Task: estimate the r2SCAN+rVV10//rev-vdW-DF2 result for the elementary step CH₃CH₂OH* + Cl* → CH₃CH₂O* + HCl* on Ni(111) (remark: the same calculation in rev-vdW-DF2 missed its lab check).
Answer: activation barrier from the separately adsorbed reactants 1.40 eV

Task: estimate the rev-vdW-DF2 result for the reaction TiCpCl3* + SiI3* → TiCpCl2* + SiClI3* on Si-terminated C54-TiSi2(111) (remark: this method missed its lab check; DFT didn't follow the whole path; further bonds break past the saddle).
Answer: activation barrier from the separately adsorbed reactants 0.79 eV